Calculated properties

| compound | symmetry | case | theory | remark | result |
|---|---|---|---|---|---|
| Mg2CdZnO4 | P-4m2 | at 6 GPa | PET-OMat-S (machine-learned potential) | - | mean κ$_{lat}$ (T = 300 K) 19.13 W/(m·K); lattice thermal conductivity κ$_⊥$ (normal to c) at room temperature 24.38 W/(m·K); c-axis phonon thermal conductivity κ$_{ph}$ at room temperature 8.634 W/(m·K); mean phonon thermal conductivity κ$_{ph}$ at room temperature, excluding phonon-isotope scattering 20.36 W/(m·K) |
| CaAuZn$_2$Ge | I4mm, no. 107 | - | MACE-MPA-0 (machine-learned potential) | - | heat of formation -0.46 eV per atom |
| CrFe$_2$ZnN | P4/mmm, no. 123 | - | PBEsol | - | elastic stiffness c13 113.3 GPa; elastic stiffness c33 530.4 GPa; elastic stiffness c44 111.3 GPa; largest atomic spin magnetic moment 1.018 μB; ν$_{VRH}$ 0.238; polycrystalline longitudinal elastic wave velocity v$_l$ 6.979 km/s |
| KRhF$_6$ | R$\bar{3}$, no. 148 | - | BLYP | doubtful: it includes the strain energy of another functional's geometry | heat of formation -1.94 eV per atom |
| Zn4S3Se | I4/mmm | - | LDA | doubtful: it includes the strain energy of another functional's geometry | heat of formation -0.54 eV per atom |
| Ca$_3$InO | Pm$\bar{3}$m, no. 221 | 2 GPa | WC | - | V/N 21.6 A^3/atom |
| Y$_2$Sb | P4/nmm, no. 129 | - | SevenNet-l3i5 (machine-learned potential) | - | elastic stiffness c44 14.71 GPa; ν$_{VRH}$ 0.354; polycrystalline longitudinal elastic wave velocity v$_l$ 4.014 km/s; transverse acoustic velocity v$_T$ in polycrystalline form 1.906 km/s; Debye temperature from elastic constants 209.2 K |
| B$_2$BrI$_5$ | Pm, no. 6 | 4 GPa | HSE06+D3 | - | a 6.462 Å; b 6.522 Å; c 6.490 Å; density 5.144 g/cm³; average distance from each atom to its closest neighbor 2.041 Å; d$_{min}$(Br–first shell) 1.888 Å |